We ran HSE06 hybrid DFT on interstitial H near the interface of SiO2 on Si(001) (model 2) (1.9 Å into the Si from interface 2, bonded to 2 Si at charge +1, bonded to 1 Si at charge -1) (remark: one site in one model) and found that its M_tot (spin) for charge state +1 is 0.00 μ_B, its H–Si bond length, the shortest bond of the H atom, in charge state +1 is 1.667 Å and its IAO charge on the hydrogen atom (q = +1) is -0.14 e.
When V_Si near the HfO2/Si(001) interface (8.5 Å into the Si from interface 1, the upper (001) face of Si against HfO2, at a site bonded to 4 Si) is calculated with HSE06 hybrid DFT (remark: one site in one model), the M_tot (spin) for charge state -2 is 0.00 μ_B and the d(Si–Si), shortest across the vacancy in the -2 charge state is 2.64 Å.
When O vacancy near the amorphous HfO2/amorphous InGaZnO4 interface (2.4 Å into the amorphous InGaZnO4 from interface 1, at a site bonded to 1 Ga + 2 In + 1 Zn) is calculated with HSE06 hybrid DFT (remark: one site in one model), the M_tot (spin) for charge state 0 is 0.00 μ_B and the min. Zn-In distance across vacancy (charge state 0) is 3.14 Å.
We ran HSE06+D3(BJ) on an O vacancy near the interface of amorphous HfO2 on monolayer WSe2 (1.5 Å into the amorphous HfO2 from interface 2, at a site bonded to 3 Hf) (remark: one site in one model) and found that its M_tot (spin) for charge state +2 is 0.00 μ_B and its d(Hf–Hf), shortest across the vacancy in the +2 charge state is 3.48 Å.
We ran HSE06 hybrid DFT on O vacancy decorated with 2 H atoms near the amorphous HfO2/amorphous In2O3 interface (1.0 Å into the amorphous HfO2 from interface 1) (remark: one site in one model; the passivant doesn't stay bonded at the defect) and found that its M_tot (spin) for charge state +4 is 0.00 μ_B.
We ran HSE06 hybrid DFT on a vacancy of W in free-standing monolayer 2H-WS2 (remark: such sites, shapes and spins missed their lab check) and found that its μ_spin, net, at charge +1 is 1 μ_B, its μ_spin, net, at charge 0 is 0.0 μ_B and its μ_spin, net, at charge -1 is 1 μ_B.
When the C interstitial near the SiO2/4H-SiC(1-100) interface (0.2 Å into the 4H-SiC from interface 1, bonded to 1 C + 1 O at charge +2, bonded to 1 C + 1 O + 1 Si at charge -4) is calculated with HSE06 hybrid DFT (remark: one site in one model; its depth differs with its charge), the M_tot (spin) for charge state -3 is 1 μ_B, the C–O bond length, the shortest bond of the C atom, in charge state -3 is 1.181 Å, the IAO charge on the carbon atom (q = -3) is 0.26 e and the largest atomic Hirshfeld spin population, on C, charge state -3 is 0.47 μ_B.
When Ti substituting for Mo in free-standing monolayer 2H-MoS2 is calculated with HSE06 hybrid DFT (remark: the spin is unsure; such sites, shapes and spins missed their lab check), the μ_spin, net, at charge +1 is 1 μ_B.